Calculated properties

Task: estimate the r²SCAN+rVV10 result for hexafluoro-1,3-butadiene adsorbed on clean Pd(111) (molecular adsorption, coverage 0.95 nm⁻²).
Answer: shortest C_ads–Pd_surf bond distance 2.00 Å, largest-magnitude change in C-C bond length on adsorption (signed) 0.182 Å and largest C-F bond length change upon adsorption 0.048 Å